DFT results

compound, space group, case, theory, remark, result, measured
NaLiSe, P42/mmc, -, HSE06 hybrid DFT, -, computed minimum direct energy gap 3.477 eV, -
TaPd2Ni, P4/mmm, "(001)-plane biaxial strain: -3.6%, cell clamped out of plane", HSE03, -, net magnetic moment μ 0.25 μB per atom, -
K2SrCd2S4, C2/m, using the K2SrZn2S4 cell parameters, MACE-MPA-0 (machine-learned potential), -, lowest q = 0 optical phonon frequency ν_opt (minus sign if imaginary) 47.84 cm⁻¹, -
hexagonal BaBr2, P-62m, +3% uniaxial strain along [1-100], TM, -, strain energy 3.142 meV/atom; σ_uniaxial (tensile > 0) 1.028 GPa, -
Sc2HfInC, P4/mmm, -, HISS+SOC, -, average volume per atom 18.3 Å^3/atom, -
MnPd2PtO6, Cmmm, under biaxial strain of +0.75% in the (001) plane, PBEsol+DMFT, -, largest paramagnetic-state d-shell local moment at long times 4.783 μB; largest unscreened (instantaneous) d-shell local moment 4.807 μB, -
K3RbPd2O4, Cm, -, SevenNet-l3i5+D3(BJ) (machine-learned potential), -, average volume per atom 16.8 Å^3/atom, -
Sr2TiRuO6, I4/m, -, DFT-LDA, -, electronic DOS in a window of about ±0.2 eV centered on the Fermi energy 0.486 states/eV per atom; degree of spin polarisation around EF -9.67 %; maximum site-projected spin moment 0.798 μB, -
Mg3Pb4S7, R-3m, "+2.25% uniaxial deformation along [0001], cell otherwise fixed", PET-MAD-S 1.6 (machine-learned potential), -, lowest q = 0 optical phonon frequency ν_opt (minus sign if imaginary) 28.59 cm⁻¹, -
Cs3Cu3As2, R-3m, -, r2SCAN meta-GGA, -, me* 0.52 m0, -
Mg2HgZn2Se5, R3m, +1% axial strain in the [11-20] direction, DFT (PBEsol), -, computed minimum direct energy gap 0.501 eV, -
Ca2LaNbO6, R3, under biaxial strain of +2% in the (0001) plane, DFT-LDA, -, strain energy 8.655 meV/atom; average in-plane stress (σxx + σyy)/2 (tensile > 0) 5.089 GPa, -
ordered Ga0.8Al0.2As, I-4, -, DFT (PBEsol), -, lowest q = 0 optical phonon frequency ν_opt (minus sign if imaginary) 87.09 cm⁻¹, -
In3AlP3N, Pmm2, -, DFT (PBEsol), -, electronic DOS in a window of about ±0.2 eV centered on the Fermi energy 0.038 states/eV per atom, -
LaCd5, P6/mmm, using the LaAg5 cell parameters, r2SCAN meta-GGA, -, electronic DOS in a window of about ±0.2 eV centered on the Fermi energy 0.377 states/eV per atom; intraband plasma frequency ωp (isotropic average) 4.128 eV; intraband plasma frequency ωp (E ∥ ab) 3.863 eV; ωp ∥ c 4.612 eV; ρ × λ (directional average) 18.82 10⁻¹⁶ Ω m²; ρλ figure of merit for basal-plane transport 21.34 10⁻¹⁶ Ω m², -
BaCuAuF6, C2, -, DFT (PBEsol), doubtful: the gap is so narrow that the bands may be inverted, me* 0.98 m0, -
YAlPAs, P3m1, -, DFT-LDA, -, formation energy -0.64 eV/atom, -
PtCu2, P-3m1, -, PBEsol+SOC, -, electronic DOS in a window of about ±0.2 eV centered on the Fermi energy 0.365 states/eV per atom; average vF 7.688 10⁵ m/s, -
KLiSe, Pnma, -, PET-OMAD-S (machine-learned potential), -, formation energy -1.18 eV/atom, -
zinc blende cadmium telluride, F-43m, shear strain of +4.5% between the [001] and [110] directions, HSE06 hybrid DFT, -, computed energy band gap 1.38 eV, "unstrained CdTe (zinc blende, F-43m): band gap 1.5 eV"
La2PdPt, Amm2, -, HSE06 hybrid DFT, -, computed energy band gap 0.00 eV, -
Al2Sn2Si2O11, P-1, -, HSE06+D3(BJ), doubtful: the cell and its end members may not have kept one structure, ΔE_mix vs. P-1 Al2Si4O11 and P-1 Al2Sn4O11 141.2 meV/atom, -
CdSb2, Pna21, -, PET-OMat-S (machine-learned potential), -, formation energy 0.01 eV/atom, -
Mg3Zn4O7, R3m, under biaxial strain of +3% in the (0001) plane, r2SCAN+D3(BJ)-ATM, -, computed energy band gap 1.71 eV, -